Simulation summary

At the HSE06+D3(BJ) level, a V_S[0] center (site 2 of 5) in HfSn₃S₅Se₃ (Pm) (36 atoms per supercell) shows a theoretical E_LUMO − E_HOMO of 0.000 eV.